DFT results

[OFR2] BrS11Ta6 (P31m), pair in the close arrangement: electronic density of states near the Fermi level (within about 0.4 eV) = 0.540 states/eV per atom
[vdW-DF2] Ge2PtZr2 (P4/mbm), neutral v(Zr), supercell size: 30 atoms (remark: doubtful: the average over energy may be far from the value at the Fermi level itself, and can even change the other way): electronic density of states near the Fermi level (within about 0.4 eV) = 0.499 states/eV per atom
[HSE06] Cu2NiSi (I-4m2), neutral v(Cu) (site 2 of 2), supercell size: 32 atoms: electronic density of states near the Fermi level (within about 0.4 eV) = 0.309 states/eV per atom
[WC] NbRh (P4/mmm), In substituting for Nb, 12.5% In: electronic density of states near the Fermi level (within about 0.4 eV) = 0.796 states/eV per atom
[PBEsol] YSc5S6 (C2/m), neutral Y-on-Sc antisite (site 2 of 3), 36-atom cell: electronic density of states near the Fermi level (within about 0.4 eV) = 0.502 states/eV per atom
[GAM] Ca2Pd3Al4Ge (P-4m2): electronic density of states near the Fermi level (within about 0.4 eV) = 0.447 states/eV per atom
[HSE06] Au2GaPdSc4 (R-3m): electronic density of states near the Fermi level (within about 0.4 eV) = 0.486 states/eV per atom
[LDA] Y8NSe3S3 (R-3m), neutral Y interstitial, 30-atom cell: electronic density of states near the Fermi level (within about 0.4 eV) = 0.452 states/eV per atom
[optPBE-vdW] B6Co21Ga2 (Fm-3m): electronic density of states near the Fermi level (within about 0.4 eV) = 1.203 states/eV per atom, spin polarization near the Fermi level = -40.21 %, highest spin magnetic moment among all atomic sites = 1.541 μB
[r2SCAN+SOC] Ge3Zr5 (P63/mcm): electronic density of states near the Fermi level (within about 0.4 eV) = 0.493 states/eV per atom
[v2-sregTM] AgLa2P4Pd3 (P-4m2), neutral v(Pd) (4-fold site), supercell size: 40 atoms: electronic density of states near the Fermi level (within about 0.4 eV) = 0.335 states/eV per atom
[optB88-vdW] Al2BaPt (Cmcm), neutral Al(Pt), supercell size: 32 atoms: electronic density of states near the Fermi level (within about 0.4 eV) = 0.509 states/eV per atom
[OFR2] Zr4AlAs (P4/mcc): electronic density of states near the Fermi level (within about 0.4 eV) = 0.682 states/eV per atom
[optB88-vdW] BaSi2 (C2/m), Ge(Si) (site 2 of 2), site fraction 1/16 (remark: doubtful: the average over energy may be far from the value at the Fermi level itself, and can even change the other way): electronic density of states near the Fermi level (within about 0.4 eV) = 0.392 states/eV per atom
[PBEsol] B2NP (R3m), neutral v(B) (site 1 of 4), supercell size: 32 atoms: electronic density of states near the Fermi level (within about 0.4 eV) = 0.115 states/eV per atom
[r2SCAN-L] YScNb2Ge2 (P4mm), neutral Ge vacancy (next to 4 Nb, 1 Sc and 4 Y), 24-atom cell: electronic density of states near the Fermi level (within about 0.4 eV) = 0.908 states/eV per atom
[LDA] Al4Zr2C5 (C2/m), Cu substituting for Al (site 2 of 2), 1 in 12: electronic density of states near the Fermi level (within about 0.4 eV) = 0.262 states/eV per atom
[optB88-vdW] AgInSr6 (C2/m), neutral In(i), supercell size: 32 atoms: electronic density of states near the Fermi level (within about 0.4 eV) = 0.903 states/eV per atom
[v2-sregTM] Y2Ir3CoGa4 (P-4m2), neutral Ir vacancy (4-fold site), 30-atom cell: electronic density of states near the Fermi level (within about 0.4 eV) = 0.577 states/eV per atom
[HSE12s] AsGa3In3N5 (Cm), S(N) (site 4 of 5), site fraction 1/15: electronic density of states near the Fermi level (within about 0.4 eV) = 0.057 states/eV per atom
[BEEF-vdW] AlCrFeW (F-43m), Ga(Al), site fraction 1/8: electronic density of states near the Fermi level (within about 0.4 eV) = 0.918 states/eV per atom, spin polarization near the Fermi level = -51.18 %, total magnetization of the cell = 7.806 μB, highest spin magnetic moment among all atomic sites = 0.747 μB
[HSE06] TaW3N4 (P-6m2), O substituting for N (next to 3 Ta and 3 W), 1 in 16 (remark: doubtful: the cells may differ in a second way, such as a distortion that only some of them made, so their differences needn't come from the stated change): electronic density of states near the Fermi level (within about 0.4 eV) = 0.256 states/eV per atom
[r2SCAN] NaCl-type NNp, neutral v(N), supercell size: 32 atoms: electronic density of states near the Fermi level (within about 0.4 eV) = 1.325 states/eV per atom, spin polarization near the Fermi level = 58.28 %, total magnetization of the cell = 52.76 μB, highest spin magnetic moment among all atomic sites = 3.371 μB
[r2SCAN+rVV10] PdCo7Si2Ge2 (Pm): electronic density of states near the Fermi level (within about 0.4 eV) = 0.619 states/eV per atom, spin polarization near the Fermi level = -41.17 %, highest spin magnetic moment among all atomic sites = 1.278 μB
[PBEsol] CsCl-type MnNi, Co(Ni), site fraction 1/16: electronic density of states near the Fermi level (within about 0.4 eV) = 0.789 states/eV per atom, spin polarization near the Fermi level = -34.20 %, total magnetization of the cell = 69.66 μB, highest spin magnetic moment among all atomic sites = 3.438 μB
[r2SCAN+rVV10] D022 Al3Nb (I4/mmm), Be(Al) (site 1 of 2), 6.67% Be-doped: electronic density of states near the Fermi level (within about 0.4 eV) = 0.224 states/eV per atom
[HSE06] As4Au4BiPd4Sb3Sr4 (I4mm): electronic density of states near the Fermi level (within about 0.4 eV) = 0.343 states/eV per atom, ΔH_mix relative to SrPdAuAsSb (P4/nmm) and SrPdAuAsBi (P4/nmm) = -2.483 meV atom⁻¹
[HISS] enargite-type Cu3S4Sb, Pb(Sb), site fraction 1/4: electronic density of states near the Fermi level (within about 0.4 eV) = 0.229 states/eV per atom
[r2SCAN] PdAu (C2/m), neutral Pd vacancy, 36-atom cell: electronic density of states near the Fermi level (within about 0.4 eV) = 0.829 states/eV per atom
[r2SCAN] AlIrRhZn (F-43m), Ag(Rh), site fraction 1/8: electronic density of states near the Fermi level (within about 0.4 eV) = 0.247 states/eV per atom
[LDA] Ca3InNSb2 (Immm): electronic density of states near the Fermi level (within about 0.4 eV) = 0.189 states/eV per atom
[r2SCAN] AgCl6Na2Pb (R3), neutral v(Cl) (site 2 of 2), supercell size: 30 atoms: electronic density of states near the Fermi level (within about 0.4 eV) = 0.261 states/eV per atom